According to r²SCAN, orthorhombic WAl intermetallic (Cmmm, #65) has an a of 3.263 Å, a b-axis lattice constant of 4.361 Å, a c of 4.269 Å, a theoretical density of 11.52 g/cm3 and a nearest-neighbor distance averaged over all atoms of 2.687 Å.
According to PBE, tetragonal NaBaIn2GaP4 (P-42m, #111) (under uniaxial strain of -4.5% in the [001] direction) (remark: doubtful) has an average DOS within approximately ±0.2 eV of the Fermi level of 0.050 states/eV per atom.
At the r²SCAN level, NaInF4 (R-3m) shows a theoretical direct band gap of 5.532 eV.
According to PBE, HfMn6Ge6 (P6/mmm) (remark: doubtful: it includes the strain energy of another functional's geometry) has a ΔH_f of -0.26 eV/atom.
At the LDA level, orthorhombic MnFePtNi intermetallic (Pmm2, #25) (-1% isotropic strain within the (001) plane) shows a theoretical E_gap of 0.00 eV.
According to LAK, hexagonal Au2AgSn intermetallic (P-6m2, #187) (-2% isotropic strain within the (0001) plane) has an average DOS within approximately ±0.2 eV of the Fermi level of 0.400 states/eV per atom.
According to optB88-vdW, HfMoPb2S4 (P-6m2) (+1.5% uniaxial strain along [1-100]) has a theoretical E_gap of 0.00 eV.
According to PBE, rhombohedral YInN2 (yttrium indium nitride) (R-3m, #166) has a hole eff. mass (directional harmonic avg.) of 0.441 m0, a G_Hill of 89.95 GPa, a Young's modulus (Voigt–Reuss–Hill average) of 226.3 GPa, an elastic stiffness constant C11 of 299.7 GPa and an elastic stiffness constant C12 of 94.40 GPa.
According to rVV10, GaAlNP (Pmm2) (-0.5% biaxial strain in the (010) plane) (remark: doubtful) has an average DOS within approximately ±0.2 eV of the Fermi level of 0.035 states/eV per atom.
At the PBEsol level, HgBa2CdO4 (P4/mmm) shows a ΔH_f of -1.65 eV/atom.
At the LDA level, Hg11Ga4P4Cl16 (C2/m) (+1% uniaxial strain along [001]) shows a strain energy of 0.241 meV atom⁻¹ and an applied uniaxial stress (σ > 0 for tension) of 0.233 GPa.
At the PBE level, trigonal LiCaInF6 (lithium calcium indium fluoride) (P-31c, #163) shows an effective mass of electrons of 0.68 m0.
At the vdW-DF-cx level, Co6PtNi (P4/mmm) shows an average DOS within approximately ±0.2 eV of the Fermi level of 1.133 states/eV per atom, a spin polarization near E_F of -68.74 % and a largest atomic spin magnetic moment of 1.682 Bohr magnetons.
At the LDA level, Hg5Se2Te3 (R-3m) (on the lattice of Cd5Se2Te3) shows a nearest-neighbor distance averaged over all atoms of 2.875 Å and a mean distance d_avg of the 6 nearest atoms from the Hg site of 2.902 Å.
At the PBE level, orthorhombic SnPtS2Se2 (Imm2, #44) shows an a of 7.409 Å, a b-axis lattice constant of 7.622 Å, a c of 10.50 Å, a theoretical density of 6.001 g/cm3 and a nearest-neighbor distance averaged over all atoms of 2.491 Å.
At the PBEsol level, CdCl2 (Pnnm) shows a static ε_r of 11.7.